Simulation summary

Crystal; Case; Functional; Remark; Barrier for reaching the tetragonal structure [meV per formula unit]
Hf0.5Zr0.5O2 (polar orthorhombic Pca2₁) doped with Al on 12.5% of the cation sublattice and charge-balanced by vacancies on 3.12% of O sites; film orientation (111), biaxial strain 0%, one Hf14Zr14Al4O62 SQS, switching path: uniform, via tetragonal; r2SCAN+rVV10; "not checked against measurements; the polar phase is strongly distorted; a more distorted form of the stress-free polar phase is lower; the tetragonal structure is distorted; the reversed state isn't stable"; 4.2
Hf0.25Zr0.75O2 (polar orthorhombic Pca2₁) doped with La on 12.5% of the cation sublattice and charge-balanced by vacancies on 3.12% of O sites; fully relaxed, one Zr21Hf7La4O62 SQS, uniform switching through the tetragonal P4_2/nmc structure; HSE06 on r2SCAN+rVV10 geometries; "not checked against measurements; the polar phase is strongly distorted; the tetragonal structure is distorted; the reversed state isn't stable"; 10.0
polar orthorhombic (Pca21) ZrO2 with Sr on 6.25% of the cation sites and compensating vacancies on 3.12% of the O sites; (001) film at 0% biaxial strain, one quasi-random Zr30Sr2O62 cell, uniform polarization reversal through the tetragonal structure; HSE06 on r2SCAN+rVV10 geometries; "not checked against measurements; the tetragonal structure is distorted; the reversed state isn't stable"; 17.3
polar orthorhombic (Pca21) ZrO2 with Tm on 18.8% of the cation sites and compensating vacancies on 4.69% of the O sites; stress-free, one quasi-random Zr26Tm6O61 cell, uniform polarization reversal through the tetragonal structure; HSE06 on r2SCAN+rVV10 geometries; "not checked against measurements; the polar phase is strongly distorted; the reversed state isn't stable"; 2.6